PET-OMAD-S (machine-learned potential) gives ordered Si0.5Sn0.5 (P63mc, hexagonal) a bulk modulus B0 of 58 GPa.
HSE06@PBE predicts that a two-dimensional structure of GaTe (in the GaSe lattice) has a computed band gap of 1.40 eV.
MACE-MPA-0 (machine-learned potential) predicts that ordered FeGe0.25Si0.75 (R3, rhombohedral) (remark: without LO-TO splitting) has a maximum zone-center phonon frequency (no LO-TO splitting) of 368 cm-1.
PW91 gives bct Sn (I4/mmm, tetragonal) an electronic density of states near the Fermi level (within about 0.4 eV) of 0.556 states/eV per atom.
r2SCAN meta-GGA gives HfGeO4 (Cmmm) (remark: without LO-TO splitting) a maximum zone-center phonon frequency (no LO-TO splitting) of 820 cm-1.
PBE+D3 predicts that Ag3AsS3 (C2/c) (-3% uniaxial strain along [001], other dimensions held) (remark: doubtful) has a me* of 0.88 mₑ.
DFT-LDA gives In2GaAlN4 (P3m1, trigonal) (remark: doubtful: it includes the strain energy of another functional's geometry) a formation energy of -0.65 eV atom⁻¹.
SevenNet-0 (machine-learned potential) predicts that La6HgInC2 (P4/mmm, tetragonal) has a lowest zone-centre optic mode frequency (negative when imaginary) of 32.28 cm-1.